Within r2SCAN, Lu6O3N2 [C2/m] is found to have a minimum distance from Lu to its nearest neighbors of 2.287 Å and a longest center-to-vertex distance in the Lu coordination polyhedron of 2.387 Å.